DFT results

Formula; Symmetry; Functional; Wavelength of the dip in reflectivity [nm]; Reflectance R(λ_dip) [%]
Co2Ga2Sn; P-3m1; r2SCAN; 410; 39
Sc4AgAu5; P4/mmm, no. 123; r2SCAN; 460; 34
Pd2B; Pnnm, no. 58; r2SCAN; 620; 38
YScZr2P4; P2/m, no. 10; r2SCAN; 700; 31